Simulation summary

formula	functional	result
Sb-for-Si substitution in layer 2 of a-Ti0.50Si0.50/Si interface sample 7 (site 2, NN: 1 Ti + 4 Si)	HSE06 with spin–orbit coupling	energy change on segregation from the bulk -0.86 eV; shift in the Schottky barrier for electrons -0.216 eV
S_Ge at film site 8 of the a-Ti0.62(Si,Ge)0.38/Si0.5Ge0.5 contact (9-fold Ti coordination, sample 3)	r2SCAN	added volume ΔV from the dopant -2.95 Å³; residual energy after dopant removal 0.00062 eV; size of the volume change retained after the dopant is taken out 0.091 Å³
Ru(10-11) GB with O_i at site 2	LDA (SIESTA, on a learned potential's structure, basis: double-ζ polarised, mesh ang: 32, transmission mesh ang: 180)	GB resistance-area product (RA) 0.5349 fΩ m²
Si⁰–Si²⁺–O pathway for silicon migration (entry 28, Si–Si distance of 2.46 Å and Si–O–Si angle of 136°) in model A of the interface between (111) silicon and SiO2 at -2.0% strain	PET-MAD (a learned potential)	formation energy with the atom's chemical potential taken in crystalline Si 2.53 eV; final-state energy relative to the initial state of the hop 0.741 eV
a (10-14) grain boundary in Ru with its roomy atom taken out, in a 2-fold cell	PET-MAD (a learned potential)	E_seg per defect 0.0250 eV; grain-boundary energy γ_GB 2.19 J m⁻²; grain-boundary free volume 0.428 angstrom
S-for-Si substitution in layer 1 of a-Ti0.50Si0.50/Si interface sample 26 (site 4, NN: 4 Ti + 4 Si)	PET-MAD (a learned potential, unrelaxed)	energy change on segregation from the bulk -0.969 eV
Σ9(221) grain boundary in Mo, second form, with its tight atom taken out, in a 2-fold cell	PET-MAD (a learned potential)	E_seg per defect -2.43 eV; grain-boundary energy γ_GB 2.16 J m⁻²; grain-boundary free volume 0.211 angstrom
As-for-Si substitution in layer 1 of a-Co0.50Si0.50/Si interface sample 2 (site 1, NN: 1 Co + 3 Si)	r2SCAN	added volume ΔV from the dopant 4.09 Å³; residual energy after dopant removal 0.00060 eV; size of the volume change retained after the dopant is taken out 0.059 Å³
oxygen on a monolayer of Ir on Ir on Pd(111) at -5% strain	r2SCAN (VASP, free layers: 2, k points: 12, layers: 4, spin orbit: False)	adsorption energy ΔE_O at θ = 1/4 ML -1.63 eV; E_ads(O) from 1/4 to 1/2 ML -1.25 eV; change in work function at a coverage of 1/4 monolayer 0.33 eV; perpendicular stretch frequency ν_⊥ of O adatoms at 1/4 ML 547 1/cm
Rh Σ5(210) GB + V_Rh (tight site, ×2 cell)	r2SCAN (our DFT code, on a learned potential's structure)	GB resistance-area product (RA) 0.468 fΩ m²
a Σ13(134) grain boundary in Mo with S in hole 1 and S for its tight atom	LDA (SIESTA, on a learned potential's structure, single-ζ)	GB resistance-area product (RA) 1.280 fΩ m²
H3Si–PH2 bond insertion by SiHF	ωB97M-V (PySCF, def2-TZVPD)	binding energy of the pre-reaction complex 48.87 kJ mol⁻¹; insertion barrier relative to separated reactants 19.35 kJ mol⁻¹; ΔE_rxn -178.64 kJ mol⁻¹
reaction HF + F2(H3C)Si–OCF3 → products	OrbMol (a learned potential, on PBE0 structures)	activation barrier 0.965 eV; energy change of the reaction -0.444 eV
As hopping along Si⁰-Si²⁺-O at a Si(001)/SiO2 interface, model A (entry 32: Si-Si 2.36 Å, Si-O-Si 142°) at -7.5% strain	HSE06 (VASP, on relaxed structures, arrangements: 3)	formation energy with the atom's chemical potential taken in crystalline Si 3.06 eV; final-state energy relative to the initial state of the hop 0.772 eV
Σ = 11 (113) boundary in iridium with phosphorus segregated to the large-volume substitutional site	LDA (CP2K, on a learned potential's structure)	GB resistance-area product (RA) 1.236 fΩ m²
As for Ge in the film (site 2, with 4 Ti, 1 Ge and 1 Si as neighbours) at a contact of amorphous Ti0.62(Si,Ge)0.38 on Si0.5Ge0.5, sample 2	r2SCAN (VASP, relaxed, force limit: 0.01)	energy change on segregation from the bulk -1.34 eV; shift in the Schottky barrier for electrons -0.0623 eV; added volume ΔV from the dopant -1.31 Å³